| formula | space group | case | method | remark | result |
|---|---|---|---|---|---|
| Hf2O6PbSr | Imm2 | -1% [001] uniaxial strain | PBEsol | - | volume 13.6 Å³/atom |
| Ge4N8SiSn | Pm | - | LDA | - | energy of formation -0.50 eV/atom |
| TaW3 | Immm | +2% (001) biaxial strain | mBEEF | - | volume 16.2 Å³/atom |
| CoNi2Ga | P4/mmm | - | r²SCAN | - | energy of formation -0.19 eV/atom |
| Ca3O4Ta | P2/c | - | SevenNet-l3i5 (machine-learned potential) | - | lowest optical phonon at the zone centre (negative if imaginary) -82.53 cm⁻¹ |
| CHf3N3Zr | Immm | - | PBEsol | - | lowest optical phonon at the zone centre (negative if imaginary) 136.8 cm⁻¹; electron-phonon coupling constant λ 0.483; electrons' mean free path at 300 K 8.561 nm |
| Cs2K2Mg4SbAs3 | I4mm | - | DD-r2SCANH | - | calculated band gap 2.10 eV |
| Bi2Br2STe | P3m1 | - | HSE06+D3 | - | calculated smallest direct gap 1.716 eV |
| N3Ta2V | R32 | - | LAK | - | density of states within about 0.2 eV of the Fermi level 0.037 states/eV per atom |
| IrNiSn4 | P4/mmm | - | SevenNet-0 (machine-learned potential) | - | volume 21.6 Å³/atom |
| Ta2TiW5 | I4/mmm | - | PBEsol | - | lowest optical phonon at the zone centre (negative if imaginary) 135.3 cm⁻¹; resistivity from phonons at 300 K (in the basal plane) 7.633 μΩ cm; resistivity from phonons at 300 K (along c) 7.268 μΩ cm; electron-phonon coupling constant λ 0.400; electrons' mean free path at 300 K 10.11 nm |
| K2Li2SeTe | P4mm | -1.2% uniaxial strain along [110] | HISS | without LO-TO splitting | top optical phonon 357 cm-1 |